MACE-MPA-0 (machine-learned potential) predicts that TiSn3O8 (R-3) (remark: doubtful: the cell and its end members may not have kept one structure) has a mixing energy relative to SnO₂ and TiO₂ in the Pa3̄ structure of 1.427 meV/atom.

LAK gives TiSnO₄ (P2₁/c) (remark: doubtful: it includes the strain energy of another functional's geometry) a mixing energy relative to SnO₂ and TiO₂ in the Pa3̄ structure of 7.243 meV/atom.